Simulation summary

r2SCAN run on monoclinic YAl₃O₆ (C2/c) finished: Raman shift Δν̃ of the most intense peak = 151 cm⁻¹, strongest Raman peak area as % of total spectral area = 13, scattering efficiency of the strongest Raman-active phonon = 11 ×10⁻⁹ per cm per sr, summed Raman efficiency ΣS_i (all peaks) = 83 ×10⁻⁹ per cm per sr, average ion-clamped dielectric constant = 3.26
r2SCAN + spin-orbit coupling run on Hg2CdTe3 (Cc), holes (remark: The undoped crystal's own electrons and holes change the coefficient by 10 μV/K or more up to 10¹⁹ per cm³ at 300 K, up to 10¹⁹ at 600 K and up to 10²⁰ at 900 K, and the second set's often at heavier doping and lower temperature too. Those values, of which some even have their sign reversed, hang on the gap, and on giving electrons and holes the same relaxation time. r2SCAN can close a real gap. HSE06 gives these bands a gap of 0.18 eV) finished: 300 K Seebeck coefficient when doped to 1e+18 carriers per cubic centimeter = -24 μV/K, 300 K Seebeck coefficient when doped to 1e+19 carriers per cubic centimeter = 182 μV/K, 300 K Seebeck coefficient when doped to 1e+20 carriers per cubic centimeter = 91 μV/K, 300 K Seebeck coefficient when doped to 1e+21 carriers per cubic centimeter = 28 μV/K
r2SCAN run on triclinic Rb₄CuSi₂O₇ (P1̄) (remark: without LO-TO splitting) finished: highest Γ-point phonon frequency = 1013 cm⁻¹
r2SCAN + spin-orbit coupling run on orthorhombic SrLaAgSe₂S (Cmcm), holes finished: 300 K Seebeck coefficient when doped to 1e+18 carriers per cubic centimeter = 551 μV/K, 300 K Seebeck coefficient when doped to 1e+19 carriers per cubic centimeter = 355 μV/K, 300 K Seebeck coefficient when doped to 1e+20 carriers per cubic centimeter = 175 μV/K, 300 K Seebeck coefficient when doped to 1e+21 carriers per cubic centimeter = 62 μV/K
r2SCAN run on RbYS4 (P4/nbm), at 300 K finished: κ-weighted median phonon group velocity for transport along the most conductive direction = 1.9 km/s, median relaxation time τ of the heat carriers in the direction of maximum thermal conductivity = 5.3 ps
r2SCAN and HSE06 run on monoclinic Na₂Mn₂Se₃ (C2/c) finished: frequency of the most intense IR-active phonon = 219 cm⁻¹, infrared intensity IIR of the strongest IR-active phonon = 180 km/mol, ΣI_IR = 1070 km/mol, highest infrared-active longitudinal optical mode frequency = 262 cm⁻¹
r2SCAN run on rhombohedral praseodymium orthoaluminate (R3̄c) (remark: without LO-TO splitting) finished: highest Γ-point phonon frequency = 770 cm⁻¹
r2SCAN+U and HSE06 run on tetragonal NiTiMoO₆ (P4₂nm) (remark: has imaginary modes) finished: high-frequency dielectric constant = 6.64, real part of the refractive index = 2.58, birefringence magnitude = 0.080, sub-gap reflectivity R = 0.194, electronic polarisability = 14.9 Å³ per formula unit, highest infrared-active longitudinal optical mode frequency = 847 cm⁻¹
r2SCAN+rVV10 run on Ba2ZnS3 (Pnma) (remark: without LO-TO splitting) finished: highest Γ-point phonon frequency = 321 cm⁻¹
PBEsol + spin-orbit coupling run on hexagonal Sc₃As₂Te (P6₃/mmc) finished: ħω_p = 3.0 eV, ⟨v_F²⟩^(1/2) = 0.50 ×10⁶ m/s, density of states at the Fermi level for both spins = 0.29 per eV per atom, λep = 0.13, transport EPC parameter = 0.16, phonon energy at which the cumulative transport electron-phonon coupling reaches half its total = 26 meV
r2SCAN + spin-orbit coupling run on rhombohedral GaGeSe (R3̄m), holes (remark: The undoped crystal's own electrons and holes change the coefficient by 10 μV/K or more up to 10¹⁸ per cm³ at 900 K, and the second set's often at heavier doping and lower temperature too. Those values hang on the gap, and on giving electrons and holes the same relaxation time. r2SCAN usually makes a gap too narrow. HSE06 gives these bands a gap of 0.98 eV) finished: 600 K Seebeck coefficient when doped to 1e+18 carriers per cubic centimeter = 526 μV/K, 600 K Seebeck coefficient when doped to 1e+19 carriers per cubic centimeter = 333 μV/K, 600 K Seebeck coefficient when doped to 1e+20 carriers per cubic centimeter = 160 μV/K, 600 K Seebeck coefficient when doped to 1e+21 carriers per cubic centimeter = 57 μV/K
r2SCAN run on rhombohedral Zr₂FeNiSb₂ (R3m), at 600 K finished: median mean free path Λ of thermal energy carriers = 21 nm, median velocity of the phonons responsible for heat conduction = 2.9 km/s, median relaxation time of heat-carrying phonons = 6.4 ps